DFT results

DFT-PBEsol gives trigonal Ca5LaGe3 [P3m1] a formation energy of -0.6 eV/atom.